HSE06 predicts that Mg2ZnCl6 in P-31m has a calculated bandgap of 6.27 eV. r2SCAN predicts that KInO2 in R-3m has a calculated bandgap of 2.84 eV.